RuAl (CsCl prototype), Σ3 (112)[1-10] symmetric tilt grain boundary, W on Al site, 1 solute atom per 0.87 nm² by RPBE (remark: not checked against measurements) → minimum segregation energy over all sites, relative to a substitutional site in bulk RuAl (negative if bound) -0.30 eV